First-principles data

| compound | space group | system | experiment | method | remark | result |
|---|---|---|---|---|---|---|
| tetragonal silver gallium telluride | P$\bar{4}$m2, tetragonal | - | - | DFT-r2SCAN | - | Hill-averaged shear modulus G$_{H}$ 16.98 GPa; Young's modulus E in the Hill approximation 45.41 GPa; elastic modulus C$_{11}$ 73.79 GPa; elastic modulus C$_{12}$ 24.95 GPa; elastic modulus C$_{13}$ 39.09 GPa; elastic modulus C$_{33}$ 65.38 GPa |
| IrCo2PdGa4 | C2 | - | - | SevenNet-0 (machine-learned potential) | doubtful: this method may have relaxed the cell to another structure than the given one | Hill-averaged shear modulus G$_{H}$ 16.78 GPa; Young's modulus E in the Hill approximation 48.56 GPa |
| tetragonal NbCo$_{3}$Al$_{2}$ | P4/mmm, tetragonal | - | - | MACE-MPA-0 (machine-learned potential) | - | Hill-averaged shear modulus G$_{H}$ 93.06 GPa; Young's modulus E in the Hill approximation 239.8 GPa; elastic modulus C$_{11}$ 290.4 GPa; elastic modulus C$_{12}$ 120.0 GPa; elastic modulus C$_{13}$ 144.6 GPa; elastic modulus C$_{33}$ 303.4 GPa |
| monoclinic HfTa$_{3}$C$_{2}$ | C2/m, monoclinic | - | - | PET-MAD-S 1.6 (machine-learned potential) | - | Hill-averaged shear modulus G$_{H}$ 118.8 GPa; Young's modulus E in the Hill approximation 301.1 GPa; VRH Poisson's ratio 0.267; longitudinal sound velocity v$_{l}$ (polycrystalline) 5.088 km/s; speed of sound (shear waves, polycrystal) 2.868 km/s; Debye characteristic temperature from elastic data 391.5 K |
| NbVSe5 | P4/nmm | - | - | PET-MAD-S 1.6 (machine-learned potential) | - | Hill-averaged shear modulus G$_{H}$ 12.71 GPa; Young's modulus E in the Hill approximation 33.54 GPa; elastic modulus C$_{11}$ 81.35 GPa; elastic modulus C$_{12}$ 20.61 GPa; elastic modulus C$_{13}$ 18.16 GPa; elastic modulus C$_{33}$ 31.76 GPa |
| tetragonal InGa$_{2}$AlSb$_{4}$ | I$\bar{4}$, tetragonal | - | - | DFT-PBEsol | - | Hill-averaged shear modulus G$_{H}$ 27.53 GPa; Young's modulus E in the Hill approximation 69.75 GPa; elastic modulus C$_{11}$ 75.76 GPa; elastic modulus C$_{12}$ 37.30 GPa; elastic modulus C$_{13}$ 37.09 GPa |
| FeCo2Ni | I4/mmm | - | - | PET-OMat-S (machine-learned potential) | - | Hill-averaged shear modulus G$_{H}$ 83.34 GPa; Young's modulus E in the Hill approximation 215.0 GPa; elastic modulus C$_{11}$ 232.6 GPa; elastic modulus C$_{12}$ 149.7 GPa; elastic modulus C$_{13}$ 135.8 GPa; elastic modulus C$_{33}$ 229.1 GPa |
| rhombohedral Cd$_{2}$Hg$_{2}$STe$_{3}$ | R3m, rhombohedral | - | - | Stillinger-Weber (force field) | - | Hill-averaged shear modulus G$_{H}$ 19.12 GPa; Young's modulus E in the Hill approximation 50.54 GPa; elastic modulus C$_{11}$ 76.06 GPa; elastic modulus C$_{12}$ 35.70 GPa; elastic modulus C$_{13}$ 31.31 GPa; elastic modulus C$_{33}$ 77.03 GPa |
| TaCuTe5 | Cmcm, no. 63 | - | - | r2SCAN+rVV10 | - | Hill-averaged shear modulus G$_{H}$ 13.41 GPa; Young's modulus E in the Hill approximation 35.01 GPa; VRH Poisson's ratio 0.306 |
| tetragonal CaMgCoGa$_{2}$ | P4/mmm, tetragonal | - | - | PET-OMat-S (machine-learned potential) | - | Hill-averaged shear modulus G$_{H}$ 23.54 GPa; Young's modulus E in the Hill approximation 62.35 GPa; elastic modulus C$_{11}$ 170.4 GPa; elastic modulus C$_{12}$ 18.55 GPa; elastic modulus C$_{13}$ 5.96 GPa; elastic modulus C$_{33}$ 135.5 GPa |
| orthorhombic ZrRhPdPt | Pmmm, orthorhombic | - | - | PET-OMat-S (machine-learned potential) | - | Hill-averaged shear modulus G$_{H}$ 96.77 GPa; Young's modulus E in the Hill approximation 249.1 GPa; VRH Poisson's ratio 0.287; longitudinal sound velocity v$_{l}$ (polycrystalline) 5.034 km/s; speed of sound (shear waves, polycrystal) 2.750 km/s; Debye characteristic temperature from elastic data 361.8 K |
| NdNi4Sn | Cmmm, no. 65 | - | - | SevenNet-l3i5 (machine-learned potential) | - | Hill-averaged shear modulus G$_{H}$ 50.83 GPa; Young's modulus E in the Hill approximation 134.6 GPa; VRH Poisson's ratio 0.324; longitudinal sound velocity v$_{l}$ (polycrystalline) 4.748 km/s; speed of sound (shear waves, polycrystal) 2.422 km/s; Debye characteristic temperature from elastic data 321.3 K |
| rhombohedral PtNi$_{2}$In$_{4}$ | R$\bar{3}$m, rhombohedral | - | - | SevenNet-l3i5 (machine-learned potential) | - | Hill-averaged shear modulus G$_{H}$ 20.68 GPa; Young's modulus E in the Hill approximation 57.83 GPa; elastic modulus C$_{11}$ 112.0 GPa; elastic modulus C$_{12}$ 86.50 GPa; elastic modulus C$_{13}$ 82.74 GPa; elastic modulus C$_{33}$ 122.8 GPa |
| trigonal Co$_{2}$AlIn | P$\bar{3}$m1, trigonal | - | - | MACE-MPA-0 (machine-learned potential) | - | Hill-averaged shear modulus G$_{H}$ 71.47 GPa; Young's modulus E in the Hill approximation 185.0 GPa; elastic modulus C$_{11}$ 269.8 GPa; elastic modulus C$_{12}$ 102.8 GPa; elastic modulus C$_{13}$ 87.31 GPa; elastic modulus C$_{33}$ 257.8 GPa |
| cubic barium titanate | Pm$\bar{3}$m, cubic | 12 GPa | BaTiO3 (P4mm) at ambient pressure: shear modulus 37 GPa (298 K); BaTiO3 (cubic, Pm-3m) at ambient pressure: Young's modulus 120 GPa (ceramic, above Tc), C11 214 GPa, C12 140 GPa, C44 108 GPa (single crystal, paraelectric phase) | DFT-r2SCAN | - | Hill-averaged shear modulus G$_{H}$ 140.6 GPa; Young's modulus E in the Hill approximation 350.8 GPa; elastic modulus C$_{11}$ 407.6 GPa; elastic modulus C$_{12}$ 143.9 GPa; elastic modulus C$_{44}$ 146.7 GPa |
| rhombohedral CaLa$_{2}$MnO$_{6}$ | R$\bar{3}$, rhombohedral | - | - | DFT-PBEsol | - | Hill-averaged shear modulus G$_{H}$ 48.72 GPa; Young's modulus E in the Hill approximation 130.5 GPa; elastic modulus C$_{11}$ 235.2 GPa; elastic modulus C$_{12}$ 96.25 GPa; elastic modulus C$_{13}$ 81.59 GPa; elastic modulus C$_{33}$ 227.9 GPa |